Within ωB97M-V//ωB97X-D3(BJ), gaseous Ru(vtms)(CO)3 (name: tricarbonyl(vinyltrimethylsilane)ruthenium) is found to have a C(2p) character of the hole left by vertical ionisation of 42 %, a Ru(4d) character of the hole left by vertical ionisation of 38 %, a C(2s) character of the hole left by vertical ionisation of 8 %, an O(2p) character of the hole left by vertical ionisation of 5 %, a fraction of the vertically ionized orbital outside the occupied free-atom shells of 4 % and a root-mean-square orbital radius r_rms of the electron removed by vertical ionization of 2.0 angstrom.